{"compound": "Ti₂CrZn", "space_group": "P4/mmm, no. 123", "method": "DFT (PBEsol)", "lowest ω_opt(Γ) (< 0 if imaginary) [cm^-1]": 164.1}
{"compound": "PdNiCu2", "space_group": "R-3m", "system": "(11-20) surface, 6.5 Å film", "method": "EAM (force field)", "E_surf [J/m^2]": 1.74}
{"compound": "Ti₃Ir₂Pt", "system": "(101)-oriented slab, ~11 Å slab cut parallel to the {301} planes of the tetragonal parent structure", "method": "r2SCAN meta-GGA", "N(E) within ~0.2 eV of EF [states/eV per atom]": 0.789}
{"compound": "Ta₆NbCo₆ (101̄1)", "space_group": "R3̄m, no. 166", "system": "12.6 Å thick", "method": "r2SCAN meta-GGA", "E_surf [J/m^2]": 3.21}
{"compound": "HfZr4TiSi4", "space_group": "P4/m", "system": "neutral Zr vacancy, 30-atom cell, from the pure elements", "method": "DFT (PBEsol)", "E_f [eV]": 4.33}
{"compound": "tetragonal BiOCl", "space_group": "P4/nmm, no. 129", "system": "2D slab, 1-layer", "method": "PBE0@PBE", "computed VBM–CBM gap [eV]": 4.47, "measured": "bulk BiOCl (tetragonal, P4/nmm): band gap = 3.2 eV"}
{"compound": "Zr8N3O2", "space_group": "C2/m", "system": "(110) surface, 5.5 Å film", "method": "r2SCAN meta-GGA", "computed VBM–CBM gap [eV]": 0.00}
{"compound": "SrNi4In2", "space_group": "I4/mcm", "system": "(101) surface, 5.5 Å film", "method": "r²SCAN+rVV10", "E_vac − EF [eV]": 3.42}
{"compound": "β-TeI", "system": "Bi_Te defect (5-fold site), 1 out of 12", "method": "TM", "remark": "doubtful: it includes the strain energy of another functional's geometry", "ΔE_sub [eV]": -0.10}
{"compound": "CaCu2AsSb", "space_group": "P3m1", "method": "vdW-DF3-opt1", "computed VBM–CBM gap [eV]": 0.00}
{"compound": "Sc₄GaN₅ (0 1 0)", "space_group": "Immm, no. 71", "system": "6.7 Å thick", "method": "r2SCAN meta-GGA", "computed lowest direct bandgap [eV]": 1.057}
{"compound": "PtRhNiAl3", "space_group": "I4/mmm", "method": "r2SCAN meta-GGA", "N(E) within ~0.4 eV of EF [states/eV per atom]": 0.365, "VRH shear modulus G [GPa]": 85.42, "modulus of elasticity (Hill average) [GPa]": 224.1, "Voigt-Reuss-Hill Poisson ratio ν_VRH": 0.312, "vL (polycrystal) [km/s]": 5.816, "isotropic aggregate VS [km/s]": 3.040}